First-principles data

Q: What does transition-state theory on r2SCAN+rVV10 give for the reaction O-H* + Hf(OtBu)4 → O-Hf(OtBu)3* + tBuOH (Hf(OtBu)4 = tetrakis(tert-butoxo)hafnium) at a full inhibitor layer of acetic acid (bound by AcOH + OH* → C2H3O2* + H2O; 3.4 per nm²), less one molecule per cell, on amorphous SiO2 with 4.1 OH/nm² (1.45 nm² cell, gas at 10 Pa) (remark: not checked against measurements; one patch of a glass that a learned potential made; the separated products may be too high; the slab has a lower form; with estimated vibrations)?
A: The Arrhenius activation energy of desorption of the gaseous product (250 °C) is 0.51 eV, the log10 of the prefactor of desorption of the gaseous product in s⁻¹ (250 °C) is 15.4 and the log10 of the rate constant of desorption of the gaseous product in s⁻¹ (250 °C) is 10.5.